Calculated properties

Al1 Pt1 Sc1 (space group Pnma, #62), neutral antisite Sc on the Pt sublattice (Sc_Pt), 24-atom cell, from the pure elements by MS-B86bl (remark: doubtful: it includes the strain energy of another functional's geometry) -> ΔEf 4.6 eV